Simulation summary

* Sc$_4$ZrNi$_2$Bi (space group Fmmm, orthorhombic), lead-on-bismuth substitution, 1 in 4: HISS density of states N(E) averaged over approximately E$_F$ ± 0.4 eV 0.638 states/eV per atom
* Nb$_2$Pd$_9$In (space group P4/mmm, tetragonal), platinum-on-palladium substitution (site 4 of 4), 1 in 18: r2SCAN density of states N(E) averaged over approximately E$_F$ ± 0.4 eV 0.734 states/eV per atom
* Sc3FeSi3 (space group C2/m): AM05 density of states N(E) averaged over approximately E$_F$ ± 0.4 eV 0.669 states/eV per atom
* Sc$_4$PtCu$_2$Ga (space group R$\bar{3}$m, rhombohedral), tungsten-on-scandium substitution (14-fold site), 1 in 16: r2SCAN+SOC density of states N(E) averaged over approximately E$_F$ ± 0.4 eV 0.614 states/eV per atom
* AlB2-type magnesium diboride, bismuth-on-magnesium substitution, 1 in 8: LAK density of states N(E) averaged over approximately E$_F$ ± 0.4 eV 0.196 states/eV per atom
* trivanadium silicide (V$_3$Si) (space group C2, monoclinic), gallium-on-silicon substitution, 1 in 8: PBEsol density of states N(E) averaged over approximately E$_F$ ± 0.4 eV 0.913 states/eV per atom
* Au$_5$In (space group P4/mmm, tetragonal), nickel-on-gold substitution (next to 9 Au and 1 In), 1 in 20: r2SCAN density of states N(E) averaged over approximately E$_F$ ± 0.4 eV 0.365 states/eV per atom
* Ga3Al3N4As2 (space group P3m1), neutral Ga vacancy (next to 4 N), 36-atom cell: LDA density of states N(E) averaged over approximately E$_F$ ± 0.4 eV 0.104 states/eV per atom